formula, space group, system, functional, remark, result
amorphous In-Ga-Zn-O (In:Ga:Zn = 3:2:1), -, "O atom (bonded to 3 In and 1 Ga; 2.66 Å from the defect) at an O vacancy holding one H (charge +1; as H on metal; the missing O was bonded to 3 In and 1 Ga; nearest metals In at 2.1 Å, In at 2.3 Å, In at 2.3 Å, Ga at 2.4 Å and Ga at 3.7 Å)", r2SCAN, "not checked against measurements; a learned potential made the glass; without the cell's charged background, about 0.2 eV higher per unit of positive charge; with the core hole its sign may differ", initial-state O 1s binding-energy shift (relative to its element's mean in the defect-free film) 0.10 eV; initial-state O 1s binding-energy shift (relative to the same atom without the defect) 0.17 eV
otherwise H-covered Ge(001)-2×1, -, "reaction Ge2H6(g) → GeH3* + GeH3* (dissociative adsorption; GeH3 goes to the Ge atom and GeH3 to the Sn atom) at neighbouring atoms of two dimers in one row (bare Ge and bare Sn), 2.56 nm² cell", HSE06-D3(BJ)//r2SCAN+rVV10 with a ωB97M-V cluster correction, not checked against measurements, adsorption energy before reaction (negative if bound) -0.65 eV; reaction energy (from the separated reactants to the product) -2.27 eV
Al₂SiO₅ in the amorphous state, -, "reaction Al-O + NH3 → Al-NH2 + H-O of one molecule with one Al-O bond, one bond selected for low E_TS, r = 1.7 Å, CN(attacked Al) = 4 O, CN(leaving O) = 2 Al, θ(Al–O–Al) = 126°", r2SCAN+rVV10, not checked against measurements; a learned potential made the glass; other bonds change too; the search is unsure in glasses with a metal, energy of the molecule beside the bond before it reacts (relative to the free gas and the empty glass) -0.92 eV
corundum (Al₂O₃), -, "O vacancy complexed with a N-for-O substitution, charge +3, C2 symmetry, local vibrational mode: the only one", HSE06 at r2SCAN's lattice, "its lab check passed, but had no case like this", harmonic wavenumber 1039 cm-1
TiN, No. 225, "(243) slab, stepped surface vicinal to N-ended (111), unreconstructed, first excited edge termination in PBEsol at mid-range μ, 2-fold coordinated N as least-coordinated atom, stoichiometric edge", RPBE on rescaled PBEsol geometries, "not checked against measurements; a single point with large forces left, so relaxing it would change the energy; may include a rearrangement that the flat terrace's cell can't make", surface energy (chemical potentials midway between the pure elements' limits) 3.09 J/m2
reaction NbCp(CO)4(g) + 10/3 SiH2I2(g) → NbSi2(s) + 5/3 CH3CCH(g) + 4/3 SiI2(g) + 4 CO(g) + 1/2 H2(g) + 4 HI(g), -, -, rev-vdW-DF2, "this method missed its lab check, putting depositions too far uphill", electronic reaction energy 8.44 eV; reaction free energy with each gas at 1 bar (200 °C) 3.11 eV; reaction free energy with each gas at 1 bar (300 °C) 2.09 eV; reaction free energy with each gas at 1 bar (400 °C) 1.08 eV
bare Al(111) surface, -, "reaction B2H6 → H* + B2H5* (dissociative adsorption), periodic surface cell, 1.10 nm²", transition-state theory on r2SCAN+rVV10, this method missed its lab check on barriers, "log10 of the rate constant of crossing the barrier in s⁻¹ (from the adsorbed state, 300 °C) 3.6; log10 of the rate constant of crossing the barrier in s⁻¹ (from the adsorbed state, 400 °C) 4.8"
hydroxylated (101) face of α-cristobalite SiO₂ with 4.9 OH nm⁻² present as single silanols, -, "band of the Mo-O stretch of O bonded to Mo (one mode per cell) at the reacting site before the step O-MoOCl3* + NH3 → O-MoOCl2(NH2)* + HCl (earlier: MoOCl4 binds at O-H and loses Cl as HCl), supercell cross-section 1.6 nm²", PBEsol, "not checked against measurements; rough, from few k-points", "infrared intensity (per cell, summed over both in-plane directions) 78 km/mol"
silver interstitial in amorphous Zr₂Al₂O₇, -, averaged over the lowest-energy site in each cell, r2SCAN+rVV10 on r2SCAN geometries, not checked against measurements; a learned potential made the glass; charge or spin leaves the guest in some cells, transition level above valence band (+1/-1) 3.33 eV
polar orthorhombic HfO₂, No. 29, "H interstitial complexed with a C-for-O substitution, charge 0, spin 1/2, on the O site with 3 Hf at a mean 2.10 Å, about C1 symmetry, nucleus: O with 3 Hf at 2.04 to 2.19 Å, 2.62 Å from the atom with the most spin", PBEsol on HSE06 geometries, this charge is never the stable one; the electron may be partly the host's own, isotropic ¹⁷O hyperfine coupling a -18.1 MHz; axial ¹⁷O hyperfine coupling b (A∥ = a + 2b) -10.9 MHz; quadrupole coupling eQVzz/h of ¹⁷O 1.09 MHz; net spin on the atom (in its Voronoi cell) 0.070 electrons
amorphous gallium zinc oxide with an atomic Ga:Zn ratio of 2:1, -, "Zn atom (bonded to 5 O; to 4 O without the defect; 3.10 Å from the defect) at interstitial H (charge -1; as a hydroxyl; nearest metals Ga at 2.2 Å, Ga at 2.2 Å, Zn at 2.4 Å, Ga at 2.9 Å and Ga at 3.1 Å)", HSE06 on r2SCAN geometries, such values missed their lab check; a learned potential made the glass; metals trap two of the electrons, quadrupole coupling C_Q of ⁶⁷Zn 21.8 MHz
β-Si₃N₄(10-10) surface terminated with 4.5 NH₂ and 4.5 NH per nm², -, "band of the antisymmetric N-H stretch of NH2 bonded to Si (one mode per cell) at the reacting site after the step N-H* + Hf(NMe2)4 → N-Hf(NMe2)3* + HNMe2, supercell cross-section 1.3 nm²", PBEsol, such values missed their lab check in r2SCAN+rVV10; the product may have lower forms, harmonic wavenumber 3531 cm-1
"ZnO(10-10) (wurtzite, clean surface)", -, "F atom (in F5Mo; bonded to Mo; F-Mo 1.85 Å; one of 2 alike) of reacted MoF6 (split into F5MoO (with O from the slab, on Zn) and F (on Zn)), surface coverage 0.75 nm⁻²", r2SCAN on r2SCAN+rVV10 geometries, "other products may be lower; less sure, as electrons probably drifted into a level that the hole pulls down", "Bader charge of F (with the core hole, counting its charge) 0.05 e; adsorbate's gain of Bader electrons with the core hole (which overstates the charge transfer) 0.26"
(111)-oriented bixbyite In₂O₃ with a bare surface, -, "C atom (bonded to 3 H and N; one of 4 alike) of intact adsorbed SiMe2(NMe2)2, surface coverage 0.56 nm⁻²", r2SCAN ΔSCF on r2SCAN+rVV10 geometries, not checked against measurements, core-level C 1s binding-energy shift (relative to C bonded to 3 H and N in gaseous SiMe2(NMe2)2) 0.50 eV; initial-state part of the C 1s shift (relative to C bonded to 3 H and N in gaseous SiMe2(NMe2)2) 1.84 eV; final-state (screening) part of the C 1s shift (relative to C bonded to 3 H and N in gaseous SiMe2(NMe2)2) -1.34 eV
pristine Ni(111), -, "ordered monolayer of the thiol C11H24OS (R-SH → RS* + ½ H2, R = 11-hydroxyundecyl), 2-molecule cell, 5.5 molecules/nm²", r2SCAN+rVV10 on rev-vdW-DF2 geometries, this kind of calculation missed its lab check; such changes were mostly too negative, change in work function on coating -1.87 eV
"wet HF etch of the Si-O bond in SiH(CH₃)₂-OSiH₃, a cluster representing a silylated oxide or low-k film", -, "3 additional explicit water molecules, 1 M etchant, associative mechanism", PBE0-D3(BJ)/SMD//B3LYP-D4, this method missed its lab check; the change with temperature is unreliable, "log10 of the Eyring rate per bond in s⁻¹ (80 °C, 1 mol/L of etchant) -1.3"
reaction Ru(C6H6)(chd)* → Ru(chd)* + C6H6* on Ru(10-15) precovered with 5.9 CO per nm², -, "1.69 nm² cell, chd: 1,3-cyclohexadiene", RPBE//rev-vdW-DF2, "the barrier may be too high, as the path starts above the reactants' lowest state; any barrier to entering the layer is left out", energy of the transition state relative to the gas-phase reactant 0.51 eV
isolated In adatom at the B-type step (triangular microfacet) on Ir(111), -, -, PBEsol, the same calculation in r2SCAN+rVV10 missed its lab check on metal adatoms, "adsorption energy at the step's foot, from the free atom (negative if bound) -4.488 eV"
Sc_Hf near the a-HfO₂/a-SiO₂ interface, -, "0.0 Å from interface 2 in a-HfO₂, coordinated by 7 O", r2SCAN, one site in one model; shallow levels aren't counted; a charge that is stable in HSE06 wasn't tried in r2SCAN, stable charge across the gap of amorphous HfO2 -1 e
RuTi, No. 221, "(111) slab, Ti atom 2.37 Å below the topmost atom on the Ru-terminated side of a relaxed 15.9 Å thick (1×1) slab, other side Ti-terminated, cleaved between planes 0.89 Å apart", r2SCAN, r2SCAN probably overstates the clean faces' magnetism, outward displacement from the bulk site 0.05 Å; lateral displacement from the bulk site 0.00 Å; Bader charge 1.42 e; shortest Ti-Ru distance 2.37 Å; atomic magnetic moment 0.01 μB
amorphous In-Ga-Zn-O (In:Ga:Zn = 1:4:1), -, "In atom (bonded to 6 O at 2.06 to 2.45 Å), pristine structure from quench run 7", r2SCAN, "such values missed their lab check, which had only other elements; a learned potential made the glass", quadrupole coupling C_Q of ¹¹⁵In 250 MHz; field-gradient asymmetry η 0.84
gas-phase ion-pair formation e⁻ + SbMe2(tBu) → SbMe(tBu)⁺ + CH3⁻ + e⁻, -, -, ωB97M-V//ωB97X-D3(BJ), not checked against measurements, thermochemical threshold energy at 0 K 9.64 eV
Mo, Im-3m, "ordered alloy with W on 1 of 16 Mo sites, neutral Mo15W cell of symmetry Pm-3m, in tension along [100], other stresses relaxed", RPBE, -, true tensile stress (at 12.5% tensile strain) 27.3 GPa; true tensile stress (at 13.8% tensile strain) 26.9 GPa; true tensile stress (at 15% tensile strain) 25.9 GPa
V_O with added H near the a-Hf₀.₅Zr₀.₅O₂/a-SiO₂ interface, -, "z = 0.3 Å into amorphous Hf₀.₅Zr₀.₅O₂, with z = 0 at interface 1", HISS, one site in one model; not checked against measurements, binding energy (positive if bound) relative to a free H atom (charge +1 before and after) 4.14 eV; binding energy (positive if bound) relative to a free H atom (charge 0 before and after) 2.01 eV
amorphous indium gallium oxide with an atomic In:Ga ratio of 1:1, -, "O atom (bonded to 2 In and 1 Ga; 3.88 Å from the defect) at an O vacancy (charge 0; the missing O was bonded to 3 Ga; nearest metals Ga at 1.4 Å, Ga at 1.9 Å, Ga at 2.3 Å, In at 3.4 Å and Ga at 3.7 Å)", LAK on r2SCAN geometries, such values missed their lab check; a learned potential made the glass, quadrupole coupling C_Q of ¹⁷O 5.73 MHz
(10-10)-oriented AlN functionalized with a single NH₂ at every surface Al site and a single H at every surface N site, -, "reaction N-AlMeCl* + H → N-AlCl* + CH4 (ligand's removal by a hydrogen atom; following N-H* + AlMe2Cl → N-AlMeCl* + CH4; the grafted Al is bonded to one N and one NH2 of the surface), slab area 0.93 nm² per cell", HSE06-D3(BJ)//r2SCAN+rVV10, -, "theoretical gap of the thin slab with its surface states (before the step) 4.93 eV; highest occupied level of the slab (before the step, relative to vacuum) -6.43 eV; lowest unoccupied level of the slab (before the step, relative to vacuum) -1.50 eV; theoretical gap of the thin slab with its surface states (at the transition state) 1.57 eV; theoretical gap of the thin slab with its surface states (after the step, with any gaseous product gone) 2.06 eV; highest occupied level of the slab (after the step, with any gaseous product gone, relative to vacuum) -4.10 eV"
acetylacetonate loss Rh(acac)(CO)₂* → Rh(CO)₂* + acac* over Rh(111) carrying a preadsorbed Zn layer of 15.9 per nm², -, "1.57 nm² cell, acac: acetylacetonate", r2SCAN+rVV10//rev-vdW-DF2, the same calculation in rev-vdW-DF2 missed its lab check on clean surfaces' barriers; the saddle is mainly another motion than the bond's breaking; the slab's lower magnetic state isn't used, activation barrier from the adsorbed reactant 0.03 eV; energy of the transition state relative to the gas-phase reactant -1.11 eV
Zn/Sn co-doped rocksalt GaN with 16.7% Zn and 16.7% Sn on the cation sites, -, "zero pressure, one Ga₃₂Zn₈Sn₈N₄₈ SQS", r2SCAN+rVV10, -, effective coordination number of N 5.8; mean bond length of N 2.138 Å
cubic BAs, F-43m, "interstitial Cr, neutral", r2SCAN + T-matrix, not checked against measurements, "lowest resonant phonon-scattering frequency (sharp or broad, from the scattering phase shifts) 4.0 THz"
carbon ingress at the (0001) face of titanium, -, "C areal density 1.9 nm⁻², from the energetically preferred site in the top 2.15 Å to that 2.15–4.3 Å below the surface", RPBE + harmonic transition-state theory on rescaled rev-vdW-DF2 geometries and vibrations, "the same calculation in rev-vdW-DF2 missed its lab check; magnetic, but relaxed without spin; a whole plane shifted sideways, so it may depend on the slab's size", log10 of the rate constant in s⁻¹ (200 °C) -1.9; log10 of the rate constant in s⁻¹ (300 °C) 0.7; log10 of the rate constant in s⁻¹ (400 °C) 2.6
cubic Y₂O₃, No. 206, "O self-interstitial, N↑ − N↓ equivalent to 0 μB at q = 0 and 1 μB at q = -1, higher-lying local minimum at q = 0", r2SCAN, one charge is never the lowest (negative U), mass-weighted displacement ΔQ between the charge states (0/-1) 5.75 amu^½ Å; largest displacement of an atom between the charge states (0/-1) 1.12 Å
"sphalerite-type AlN with Mg and V occupying 25% and 12.5% of the cation sublattice, respectively", -, "zero pressure, one Al₃₀Mg₁₂V₆N₄₈ SQS", r2SCAN, not checked against measurements, lattice constant a 4.462 Å